VAl5 [P6322] by PET-OMAD-S (machine-learned potential) → C44 91.92 GPa, Poisson's ratio from the Hill-averaged bulk and shear moduli 0.228, longitudinal acoustic velocity (polycrystalline average) 8.093 km s⁻¹, transverse wave speed cT in a polycrystalline solid 4.802 km s⁻¹, elastic-constant Debye temperature TD 642.4 K
YScAg₂ [P4/mmm, no. 123] by PET-MAD-S 1.6 (machine-learned potential) → C44 35.12 GPa, Poisson's ratio from the Hill-averaged bulk and shear moduli 0.316, longitudinal acoustic velocity (polycrystalline average) 4.056 km s⁻¹, transverse wave speed cT in a polycrystalline solid 2.106 km s⁻¹, elastic-constant Debye temperature TD 250.5 K